Within r²SCAN, the (11-20) surface plane of rhombohedral ordered Hg<sub>0.75</sub>Zn<sub>0.25</sub>Te [#160] (9.1 Å film) is found to have a surface energy of 0.15 J/m^2.
Within HSEsol, the (110) surface of ThSe [Pm-3m] (10.2 Å film) (remark: doubtful: it includes the strain energy of another functional's geometry) is found to have a surface energy of 1.23 J/m^2.
Within WC, the (11-20) surface plane of rhombohedral YZrN<sub>2</sub> [#166] (13.2 Å film) (remark: doubtful: it includes the strain energy of another functional's geometry) is found to have a surface energy of 2.61 J/m^2.
Within vdW-DF2, the (110) surface plane of tetragonal TaPd<sub>5</sub>Zn<sub>4</sub> [#123] (4.0 Å film) (remark: doubtful: it includes the strain energy of another functional's geometry) is found to have a surface energy of 0.95 J/m^2.
Within r²SCAN, the (100) surface plane of tetragonal MnAl<sub>3</sub> [#136] (15.5 Å film) is found to have a surface energy of 1.62 J/m^2.
The (001) surface plane of cubic SrReF<sub>6</sub> [#225] (13.0 Å film) was studied in r²SCAN, where its surface energy equals 0.30 J/m^2.
The (100) surface plane of orthorhombic ordered ZnS<sub>0.2</sub>Te<sub>0.8</sub> [#44] (4.2 Å film) was studied in MACE-MPA-0 (machine-learned potential), where its surface energy equals 0.17 J/m^2.
Within HSE, the (100) surface of Bi2Se3 [P21/m] (21.7 Å film) is found to have a surface energy of 0.08 J/m^2.